DFT results

compound & symmetry & system & functional & result \\
\hline
Ag$_3$SiTe$_4$ & I-42m, No. 121 & Ga-for-Si substitution, substituted fraction x = 1/5 & PET-OMAD-S (machine-learned potential) & ΔE$_{sub}$ -0.3 eV \\
Sn$_2$CdMg$_3$O$_8$ & C2/m, No. 12 & - & HISS & calculated widest band gap in the vicinity of the Fermi level 3.980 eV; calculated highest occupied to lowest unoccupied eigenvalue gap 3.980 eV \\
La$_8$As$_3$Se$_5$ & R-3m, No. 166 & I-for-Se substitution (site 1 of 3), substituted fraction x = 1/10 & r2SCAN meta-GGA & lattice parameter along the a axis 8.708 Å; c 21.43 Å; ⟨d$_{NN}$⟩ (dopant site, 6-fold coordination) 3.247 Å; change in average atomic volume 1.124 % \\
TaNbAsP & Cc & - & r2SCAN meta-GGA & lattice parameter along the a axis 9.590 Å; b-axis length 9.590 Å; c 6.268 Å \\
Mo$_5$WTa$_4$(110) slab & P4/mmm, No. 123 & 9.0 Å slab & HSE06 hybrid DFT & work function Φ 4.6 eV \\
InCdPSe & R3m, No. 160 & - & DFT (PBEsol) & G$_{VRH}$ 23.25 GPa; VRH Young's modulus 61.66 GPa; single-crystal elastic constant C11 95.34 GPa; single-crystal elastic constant C12 42.15 GPa; single-crystal elastic constant C13 37.96 GPa; single-crystal elastic constant C33 105.3 GPa \\
W$_5$Ta$_2$ & R-3m, No. 166 & Hf-for-W substitution (next to 4 Ta and 4 W), substituted fraction x = 1/20 & HSE06 hybrid DFT & DOS within ~0.4 eV of E$_F$ 0.412 states/eV per atom \\
LiSbS$_2$ & R-3, No. 148 & neutral S vacancy (6-fold site), 48-atom supercell, elemental reference states & r2SCAN meta-GGA & E$_{form}$ 1.7 eV \\